DFT results

Within optB88-vdW, the WF6/C54-TiSi2(001) adsorption system with a bare substrate (molecularly adsorbed at 0.64 per nm²) (remark: not checked against measurements; the thin slab distorts; the surface is metastable, as it has a lower form; at best metastable, as a reacted form is lower in r2SCAN+rVV10) is found to have an adsorption energy E_ads (negative = exothermic) of -2.98 eV. gaseous GaI3 (name: gallium triiodide) was studied in ωB97M-V//ωB97X-D3(BJ) (remark: not checked against measurements; probably a little low, as the bonds to iodine come out too short), where its vertical electron affinity equals 0.92 eV and its vertical detachment energy of the anion equals 3.07 eV. gaseous TaCl3(NMe2) (name: trichloro(dimethylamido)tantalum) was studied in ωB97X-D3(BJ), where its shortest distance from the central tantalum atom to a ligand chlorine atom equals 2.297 Å, its max. central atom-ligand distance d(Ta-Cl) equals 2.311 Å, its Ta–N distance equals 1.921 Å, its minimum Cl-Ta-Cl angle equals 105 °, its largest angle subtended at Ta by two Cl atoms equals 124 ° and its smallest Cl–Ta–N valence angle equals 102 °. one NH3 molecule on free-standing monolayer h-BN with a ten-atom hole (two fused rings) whose 8 rim atoms each carry one H (the relaxed defect's two sides differ, and one is called the upper, in its physisorption well on the upper side) was studied in r2SCAN+rVV10, where its longest N-H bond length in the molecule equals 1.017 Å, its largest shift in position of a sheet atom equals 0.71 Å and its total magnetic moment μ_tot (spin contribution) equals 0.00 Bohr magnetons. Within CCSD(T)//ωB97X-D3(BJ), gaseous TeI4 (name: tellurium tetraiodide) (remark: not checked against measurements; probably a little low, as the bonds to iodine come out too short) is found to have a vertical electron affinity of 2.34 eV and a vertical detachment energy of the anion of 3.83 eV. Within r2SCAN+rVV10, the reaction B-O + H2O → B-OH + H-O of one molecule with one B-O bond in borophosphosilicate glass with a 3:2:14 molar ratio of boron to phosphorus to silicon (model composition Si28B6P4O75) (3-bond average, typical sites) (remark: barely checked against measurements; the glass is a bond-switching model; probably about 0.2 eV too low, to judge by coupled cluster on molecules) is found to have a saddle-point energy (isolated molecule + pristine glass taken as zero) of 0.77 eV and an E_act with respect to the molecule's most favorable state next to the bond of 1.33 eV. The reaction O-H* + MoCl5 → O-MoCl4* + HCl at a full inhibitor layer of 3-hexyne (bound by hexyne + H* → C6H11*; 2.5 per nm²) on amorphous HfO2 film surface with an areal OH density of 6.7/nm² (10 Pa gas pressure, 1.19 nm² cell) was studied in transition-state theory on rev-vdW-DF2//r2SCAN+rVV10 (remark: not checked against measurements; an unconfirmed saddle; one patch of a glass that a learned potential made; the adsorbed precursor is ionized, so this holds only at about one per cell; with estimated vibrations), where its Arrhenius activation energy Ea with the adsorbed state as initial state, T = 400 °C equals 0.90 eV and its log10 of the forward rate constant from the adsorbed state (s⁻¹) at 400 °C equals 5.1. an isolated pair of neutral Ni and Ga atoms (lowest electronic state found, head-on collision, by centre-of-mass energy) was studied in scalar-relativistic MP2 (remark: not checked against measurements; far from CCSD(T), as second order isn't enough), where its internuclear separation at closest approach for E = 1 eV equals 1.585 Å, its internuclear separation at closest approach for E = 3 eV equals 1.525 Å and its internuclear separation at closest approach for E = 10 eV equals 1.393 Å. Interstitial C next to interstitial C in C (space group Fd-3m) (in its lowest form at each charge) was studied in r2SCAN, where its relaxation volume for q = +1, EF at the VBM equals 19.3 Å^3, its relaxation volume in charge state +1 with the Fermi level at the conduction band minimum equals 20.1 Å^3, its biaxial strain coefficient of the defect formation energy ((001) plane, tensile positive), lowest value over all orientations, charge state +1, Fermi energy at the valence-band edge equals -1025 meV/%, its maximum dE_f/dε over defect orientations for biaxial tensile strain in the (001) plane, q = +1, EF at the VBM equals -857 meV/%, its lowest slope of formation energy vs. tensile strain among defect orientations, uniaxial stress along [110], charge +1, Fermi level at the valence band maximum equals -855 meV/% and its upper limit over orientations of the formation energy vs. tensile strain slope, uniaxial stress along [110], charge +1, Fermi energy at the valence band edge equals -109 meV/%. Within HSE06, O-site vacancy in an amorphous InGaZnO4 model cooled at 270 K/ps (168-atom model no. 3) (remark: a learned potential made the glass; not checked against measurements; the RPA puts such levels lower in energy) is found to have a (+2/0) charge transition level below the conduction band minimum, between the most stable site of each charge state of 0.15 eV. Within harmonic transition-state theory on r2SCAN+rVV10//rev-vdW-DF2, the reaction CH2C(O)CC(CH)O* + O* → CH2C(O)CC(C)O* + OH* on the Mo(110) surface (remark: the same calculation in rev-vdW-DF2 missed its lab check on barriers) is found to have a 200 °C forward rate constant per site at unit coverages, log10(k/s⁻¹) of -1.8, a 300 °C forward rate constant per site at unit coverages, log10(k/s⁻¹) of 0.7, a 400 °C forward rate constant per site at unit coverages, log10(k/s⁻¹) of 2.4 and a log10 of the reverse reaction rate per site in s⁻¹ at unit coverages and 300 °C of 7.4. the sublimation 1/2 Ga2(C4H7O3)2(Me)4(s) → GaC6H13O3(g) (C4H7O3 has SMILES COC(=O)C(C)[O-]) (molecular crystal, space group P21/c, 2 formula units per primitive cell) was studied in r2SCAN+rVV10//rev-vdW-DF2 (remark: the same calculation in rev-vdW-DF2 missed its lab check on differences between like compounds), where its electronic energy change on sublimation (no vibrational terms) equals 139.0 kJ mol⁻¹ and its ΔH_sub(298 K) equals 131.7 kJ mol⁻¹. A surface Ru atom (bonded to 6 Al and 4 Ru, and to N and Ta of the adsorbate; 0.3 Å above the adsorbate-free surface's top heavy atom; one of 2 alike) beside reacted Ta(NMe2)5 (split into C8H24N4Ta (on Al and Ru), C2H5N (on Al and Ru) and H (on Ru)) on clean (110)-oriented RuAl surface (1.00 nm⁻² coverage) was studied in RPBE ΔSCF on r2SCAN+rVV10 geometries (remark: its lab check passed, but had no case like this; its calibration, in a metal, may not carry over; other products may be lower), where its Ru 3d5/2 binding energy (referenced to the Fermi level, calibrated to one measured line) equals 279.16 eV. e + NbOF → O + NbF+ + 2e (dissociative ionization, gas phase) was studied in B2GP-PLYP-D3(BJ)//ωB97X-D3(BJ) (remark: not checked against measurements; an electronic state is unsure), where its Eth (thermochemical, 0 K) equals 14.98 eV. Within LDA on r2SCAN+rVV10 geometries, a shorted MIM structure with cobalt-terminated CoAl(001) plates and a (001)-oriented P4mm BaTiO3 insulator (17 cation layers, BaO-terminated, CsCl-type CoAl strained to match the film, abrupt interfaces, single domain) (remark: not checked against measurements; sensitive to spin; carriers spilled into the film in r2SCAN+rVV10, so barriers and fields reflect a pinned band edge, not the interface) is found to have an E⊥ in the film (normal to the film plane, negative if opposing P) of -1.8 MV/cm. a free-standing Hf0.5Zr0.5O2 slab (parent phase: tetragonal P42/nmc, orientation: (110), cation layers: 4) (orientation given for a 3.6 × 3.6 × 5.2 Å bulk cell, Hf planes alternating with Zr planes, adsorbate-free, no symmetry breaking allowed) was studied in r2SCAN+rVV10 (remark: this method missed its lab check; keeps its phase only while its symmetry is held), where its (d_1,2 − d_bulk)/d_bulk for cation planes numbered from the surface (mean over both sides of the slab) equals 3.0 % and its (d_2,3 − d_bulk)/d_bulk for cation planes numbered from the surface (mean over both sides of the slab) equals 1.4 %.